## cubic Y2O3 (space group Ia-3), Ge on Y's site, charge 0, spin 1/2, on the Y site with 6 O at a mean 2.28 Å, about C3 symmetry, nucleus: Y with 6 O at 2.18 to 2.36 Å, 4.22 Å from the atom with the most spin, mean of 3 alike
r²SCAN on HSE06 geometries results
remark: this charge is never the stable one; the isotropic part lacks core polarization
⁸⁹Y isotropic hyperfine coupling constant: -0.28 MHz
⁸⁹Y uniaxial hyperfine constant (A∥ − a_iso)/2: -0.10 MHz